DFT results

Task: estimate the r²SCAN+rVV10 result for boron arsenide (110)/zinc aluminate (110).
Answer: work of separation 1.67 J m⁻², shortest interatomic distance across the interface 1.44 Å and interface dipole 0.40 eV

Task: estimate the r²SCAN+rVV10 result for LaPb3(100)/Zn3Mo2O9(10-2) (remark: this method failed a lab check: work of separation).
Answer: work of separation 1.15 J m⁻²

Task: estimate the r²SCAN+rVV10 result for arsenic triselenide (010)/SrAs(10-10).
Answer: work of separation 0.92 J m⁻², shortest interatomic distance across the interface 2.42 Å and interface dipole 1.76 eV

Q: What does r²SCAN+rVV10 give for Ti2InN(0001)/niobium diantimonide (10-1)?
A: The work of separation is 2.72 J m⁻², the shortest interatomic distance across the interface is 2.55 Å and the work function difference (Ti2InN minus NbSb2) is 0.07 eV.

Q: What does r²SCAN+rVV10 give for a platinum(111) coating on titanium dioxide (001) (anatase type) (remark: this method failed a lab check: a work of adhesion's change between two substrates)?
A: The work of separation is 1.24 J m⁻², the work of adhesion W_ad (at most 2γ_metal) is 1.24 J m⁻² and the contact angle is 114 °.

Q: What does r²SCAN+rVV10 give for P63mc InN(11-20) on I-42d AgAlS2(101)?
A: The work of separation is 1.27 J m⁻², the shortest interatomic distance across the interface is 1.85 Å and the interface dipole is -0.79 eV.

Q: What does r²SCAN+rVV10 give for trimolybdenum silicide (110)/lutetium oxide (110) (remark: this method failed a lab check: work of separation)?
A: The work of separation is 2.33 J m⁻².

Q: What does r²SCAN+rVV10 give for P-6m2 TaN(10-10) on Fm-3m Li3Sb(100) (remark: this method failed a lab check: work of separation)?
A: The work of separation is 1.49 J m⁻².

Task: estimate the r²SCAN+rVV10 result for tellurium(10-10)/dysprosium chloride (001).
Answer: work of separation 0.16 J m⁻², shortest interatomic distance across the interface 3.47 Å and interface dipole 0.03 eV

Q: What does r²SCAN+rVV10 give for cobalt disulfide (100)/gallium phosphide (100) (remark: this method failed a lab check: work of separation)?
A: The work of separation is 0.73 J m⁻².

Q: What does r²SCAN+rVV10 give for samarium(0001)/PrHg(111)?
A: The work of separation is 1.93 J m⁻², the shortest interatomic distance across the interface is 2.98 Å and the work function difference (Sm minus PrHg) is -0.28 eV.

Q: What does r²SCAN+rVV10 give for a silver(111) coating on zirconia(110) (polar orthorhombic hafnia type) (remark: this method failed a lab check: a work of adhesion's change between two substrates)?
A: The work of separation is 0.98 J m⁻², the work of adhesion W_ad (at most 2γ_metal) is 0.98 J m⁻² and the contact angle is 102 °.
Measurements on Ag on ZrO2 find a work of adhesion of 0.43 J/m² (liquid metal).